InGaZnO<sub>4</sub> (space group P2/m, no. 10), Ga<sub>Zn</sub>-Li<sub>Zn</sub> associate, ordered cation arrangement, most stable geometry at each charge q by DD-r²SCAN (remark: the supercell may bias an open shell's anisotropy; not checked against measurements) => dΔE_f/dε for (001) in-plane biaxial strain (positive in tension), q = +1, ε<sub>F</sub> = 0 at the VBM 125 meV/%, strain derivative of the defect formation energy under uniaxial tension along [100], charge state +1, Fermi level at the VBM 23 meV/%